wurtzite AlN [P63mc], Sc on Al's site next to Ti on Al's site, charge -1, spin 1, about Cs symmetry, nucleus: Al with 4 N at 1.84 to 1.90 Å, 3.18 Å from the atom with the most spin, mean of 2 alike; HSE (remark: the isotropic part lacks core polarization); ²⁷Al Fermi contact coupling A<sub>iso</sub>: 10.1 MHz; ²⁷Al anisotropic hyperfine constant b (A∥ = a + 2b): 0.76 MHz
sapphire (Al<sub>2</sub>O<sub>3</sub>), C-Mg pair (C<sub>O</sub>–Mg<sub>Al</sub>), charge 0, spin 1/2, about C1 symmetry, nucleus: Al with 5 O at 1.79 to 2.06 Å and 1 C at 2.00 Å, 2.0 Å from the atom with the most spin; PBEsol on HSE06 geometries (remark: the isotropic part lacks core polarization); ²⁷Al Fermi contact coupling A<sub>iso</sub>: 16.5 MHz; ²⁷Al anisotropic hyperfine constant b (A∥ = a + 2b): 5.12 MHz